In6NP3As2 in Pm, Sn substituting for In (site 2 of 6), 1 in 12 by DFT (LDA) (remark: doubtful: it includes the strain energy of another functional's geometry) → substitution energy 0.28 eV
wadsleyite (Mg2SiO4) in Imma, Bi substituting for Si, 1 in 4 by MACE-MPA-0 (machine-learned potential) → substitution energy 6.03 eV
B20 NiSi in P213, Fe substituting for Ni, 1 in 16 by DFT-r2SCAN → substitution energy -0.32 eV
RhPCl2, Te substituting for P in a sheet, 1 in 9 by AM05 (remark: doubtful: it includes the strain energy of another functional's geometry) → substitution energy 1.83 eV
Ba1 Ca4 Sr4 in I4/mmm, tetragonal, La incorporated on the Sr sublattice, substitution level 1/12 by r2SCAN-L (remark: doubtful: it includes the strain energy of another functional's geometry) → substitution energy 0.46 eV
As3 Cd2 K1 Zn2 in R-3m, rhombohedral, P incorporated on the As sublattice (4-fold site), substitution level 1/12 by MS-B86bl (remark: doubtful: it includes the strain energy of another functional's geometry) → substitution energy 0.06 eV
palladium pyrophosphate in C2/c, monoclinic, Au incorporated on the Pd sublattice (site 2 of 2), substitution level 1/8 by r2SCAN+rVV10 (remark: doubtful: it includes the strain energy of another functional's geometry) → substitution energy 1.27 eV
rubidium iodate in Pmn2_1, orthorhombic, F incorporated on the O sublattice (2-fold site), substitution level 1/24 by r2SCAN+D3(BJ)-ATM → substitution energy -0.62 eV
Fe1 Ni6 Pd1 in P-6m2, hexagonal, Co incorporated on the Ni sublattice (site 1 of 2), substitution level 1/18 by DFT-r2SCAN → substitution energy -0.09 eV
hexagonal tungsten disilicide, Cu incorporated on the W sublattice, substitution level 1/9 by SevenNet-0 (machine-learned potential) → substitution energy 1.38 eV
zinc-blende MgSe in F-43m, Ti substituting for Mg, 1 in 27 by DFT-HSE06 → substitution energy 0.86 eV
Ni3 Si8 Ti1 in R-3m, rhombohedral, Co incorporated on the Ni sublattice (site 2 of 2), substitution level 1/12 by DFT-r2SCAN → substitution energy -0.59 eV
In2GaPAs2 in Pm, Sn substituting for As (site 4 of 4), 1 in 8 by DFT-r2SCAN → substitution energy 1.70 eV
Mg2InBi in P4/mmm, Sb substituting for Bi, 1 in 8 by MS0 (remark: doubtful: it includes the strain energy of another functional's geometry) → substitution energy -0.08 eV
Pd3 V2 in I4/mmm, tetragonal, Co incorporated on the Pd sublattice (next to 4 Pd and 8 V), substitution level 1/15 by DFT-HSE06 (remark: doubtful: it includes the strain energy of another functional's geometry) → substitution energy 0.82 eV
CaGe2O5 in Pbam, Nb substituting for Ge (6-fold site), 1 in 8 by DFT-HSE06 → substitution energy -2.19 eV